Calculated properties

According to DFT-r2SCAN, NaRh(CO<sub>3</sub>)<sub>2</sub> [R-3, #148] has a C–O nearest-neighbor distance of 1.28 Å, a Rh–O nearest-neighbor distance of 2.04 Å and a Na–O nearest-neighbor distance of 2.35 Å.

According to DFT-r2SCAN, YRh<sub>2</sub>Ga<sub>5</sub> [Immm, #71] has a spectral width of the indefinite-permittivity range of 0.00 eV and an average interband dielectric loss factor ε″ over the 800–2500 nm band of 35.

According to DFT-r2SCAN, VFePt2 [P4/mmm] has a shear modulus μ of 120 GPa, a tensile modulus of 304 GPa, a Poisson ratio of 0.26, a crystallographic density D<sub>x</sub> of 14.6 g/cc, an incompressibility K of 213 GPa and a universal anisotropy index A^U of 0.64.

At the r2SCAN+rVV10 level, C<sub>20</sub>H<sub>36</sub>N<sub>4</sub>O<sub>10</sub> [P-1, #2] shows a C 2p orbital occupancy per atom of 2.7, a normalized first moment of the occupied C 2p projected density of states about the VBM of -4.46 eV, a H 1s orbital occupancy per atom of 0.6, a normalized first moment of the occupied H 1s projected density of states about the VBM of -5.10 eV, an O 2p orbital occupancy per atom of 4.8 and a normalized first moment of the occupied O 2p projected density of states about the VBM of -2.89 eV.